Calculated properties

| formula | symmetry | theory | result |
|---|---|---|---|
| Ba$_3$InPu$_2$O$_9$ | #1 | r2SCAN+U | largest spin moment within a sphere 3.44 μB |
| RbPu(SO$_4$)$_2$ | #13 | r2SCAN+U | largest spin moment within a sphere 4.49 μB |
| Ti$_6$VS$_{12}$ | #12 | r²SCAN | largest spin moment within a sphere 2.07 μB |
| ZrNb3Mn8 | Cm | r²SCAN | largest spin moment within a sphere 3.16 μB |
| Cr$_2$NiRh | #59 | r²SCAN | largest spin moment within a sphere 2.72 μB; best other order less best altermagnet -193 meV per magnetic atom |
| HfTaZn$_4$ | #216 | r²SCAN | largest spin moment within a sphere 0.66 μB |
| GdIrGe2 | Immm | r²SCAN | largest spin moment within a sphere 7.09 μB |
| Bi$_2$NiPdO$_6$ | #14 | r2SCAN+U | largest spin moment within a sphere 1.65 μB; best other order less best altermagnet -10 meV per magnetic atom |
| K$_3$LiIrO$_4$ | #15 | r²SCAN | largest spin moment within a sphere 1.18 μB; best other order less best altermagnet -0.8 meV per magnetic atom |
| RaLaMgRuO6 | I-4 | r²SCAN | largest spin moment within a sphere 1.53 μB |
| Hf$_5$Fe$_4$Ir | #123 | r²SCAN | largest spin moment within a sphere 1.23 μB |
| ZrCoAu | #63 | r²SCAN | largest spin moment within a sphere 1.31 μB |
| Ta2CoB2 | P4/mbm | r²SCAN | largest spin moment within a sphere 1.62 μB; best other order less best altermagnet -31 meV per magnetic atom |
| TiFeGa | P-62m | r²SCAN | largest spin moment within a sphere 2.46 μB |
| Ti$_3$CoC | #63 | r²SCAN | largest spin moment within a sphere 0.87 μB |
| Zn$_3$V$_9$O$_{16}$ | #5 | r2SCAN+U | largest spin moment within a sphere 1.78 μB |